Simulation summary

Within r2SCAN, As replacing Sn (site 2 of 2) in Sn2AuCu5 in Amm2, no. 38 (12.5% As) is found to have an a-axis length of 4.281 Å, a lattice constant b of 5.693 Å, a unit-cell parameter c of 9.791 Å, a mean distance between the dopant and its 12 nearest neighbours of 2.782 Å and an atomic volume change ΔΩ/Ω0 of -0.860 %.
Hg substituting for Zn in MgCdZn2Te4 in Amm2 (1 in 8) was studied in r2SCAN, where its a-axis length equals 4.472 Å, its lattice constant b equals 8.932 Å, its unit-cell parameter c equals 12.77 Å, its mean distance between the dopant and its 4 nearest neighbours equals 2.837 Å and its atomic volume change ΔΩ/Ω0 equals 1.331 %.
Ge replacing In (site 3 of 8) in In8Te2Se3S3 in Pm, no. 6 (1 in 16) was studied in r²SCAN+D3(BJ), where its a-axis length equals 6.965 Å, its lattice constant b equals 4.048 Å, its unit-cell parameter c equals 17.12 Å, its mean distance between the dopant and its 4 nearest neighbours equals 2.620 Å and its atomic volume change ΔΩ/Ω0 equals -0.311 %.
Li replacing Zn in GaZnCo2Ir2Ti2 in P-4m2, no. 115 (1 in 4) was studied in r2SCAN, where its a-axis length equals 4.229 Å, its unit-cell parameter c equals 5.950 Å, its mean distance between the dopant and its 8 nearest neighbours equals 2.568 Å and its atomic volume change ΔΩ/Ω0 equals -0.634 %.
Within r2SCAN, CrTi4CN4 in C2/m, no. 12 (remark: not the ground state) is found to have an a-axis length of 9.920 Å, a lattice constant b of 2.995 Å and a unit-cell parameter c of 7.330 Å.
Na2Al2SSe3 in C2 was studied in r2SCAN, where its a-axis length equals 11.35 Å, its lattice constant b equals 6.559 Å and its unit-cell parameter c equals 6.482 Å.
InAg8 in I4/mmm, no. 139 was studied in r2SCAN, where its a-axis length equals 8.752 Å, its unit-cell parameter c equals 4.171 Å, its density ρ equals 10.16 g/cm3, its mean distance to the closest neighbouring atom equals 2.897 Å and its shortest interatomic distance equals 2.880 Å.
Sb replacing Te (site 1 of 2) in Ga2Ag2STe3 in C2, no. 5 (1 in 12) was studied in r2SCAN, where its a-axis length equals 12.94 Å, its lattice constant b equals 6.305 Å, its unit-cell parameter c equals 6.133 Å, its mean distance between the dopant and its 4 nearest neighbours equals 2.690 Å and its atomic volume change ΔΩ/Ω0 equals -0.117 %.
Mn replacing Rh in RhKTe2 in R-3m, no. 166 (1 in 7) was studied in r2SCAN, where its a-axis length equals 4.117 Å, its unit-cell parameter c equals 23.35 Å, its mean distance between the dopant and its 6 nearest neighbours equals 2.836 Å and its atomic volume change ΔΩ/Ω0 equals 1.417 %.
Mn replacing Ir in L12 Ir3Ta (1 in 24) was studied in PBEsol, where its a-axis length equals 3.877 Å, its mean distance between the dopant and its 12 nearest neighbours equals 2.721 Å and its atomic volume change ΔΩ/Ω0 equals -0.477 %.
ZnHg2Cd2S5 in Cm, no. 8 was studied in HSE06, where its a-axis length equals 13.60 Å, its lattice constant b equals 4.096 Å, its unit-cell parameter c equals 10.06 Å, its density ρ equals 5.785 g/cm3, its mean distance to the closest neighbouring atom equals 2.473 Å and its β angle of the conventional unit cell equals 119.3 degrees.
P substituting for N in SrLaRh2N2 in P-4m2 (1 in 8) was studied in r2SCAN, where its a-axis length equals 3.868 Å, its unit-cell parameter c equals 7.676 Å, its mean distance between the dopant and its 2 nearest neighbours equals 2.085 Å and its atomic volume change ΔΩ/Ω0 equals 4.654 %.